Computed values

## AuAg4 (space group Immm)
r2SCAN+rVV10 results
formation energy from the elements: -0.04 eV/atom

## SrZnSi2O6 (space group R-3)
r2SCAN results
formation energy from the elements: -2.67 eV/atom

## Sn2PtS6 (space group #164)
HSE06 results
remark: doubtful: it includes the strain energy of another functional's geometry
formation energy from the elements: -0.40 eV/atom

## MnAu3Ga (space group #11)
PBEsol results
formation energy from the elements: -0.10 eV/atom

## Y3ScGeBiSe2 (space group Pm)
HSE06 results
formation energy from the elements: -1.50 eV/atom

## Mn2CrGaO6 (space group #146)
r2SCAN results
formation energy from the elements: -2.16 eV/atom

## Mg3Pd2Zn (space group #65)
PET-OMAD-S (machine-learned potential) results
formation energy from the elements: -0.51 eV/atom

## SiGeO4 (space group #14)
PBEsol results
formation energy from the elements: -2.29 eV/atom

## MgCu8 (space group I4/mmm)
PBEsol results
formation energy from the elements: -0.01 eV/atom

## Cs2BaCd2S4 (space group C2/m)
HSE06 results
formation energy from the elements: -1.28 eV/atom

## ZrO2 (space group #29)
SevenNet-0 (machine-learned potential) results
formation energy from the elements: -3.35 eV/atom
experiment: ZrO2 (monoclinic, P21/c): formation enthalpy = -1100.6 kJ/mol (298 K)

## NaAc2FeS6 (space group Fm-3m)
HSE06 results
remark: doubtful: it includes the strain energy of another functional's geometry
formation energy from the elements: -1.26 eV/atom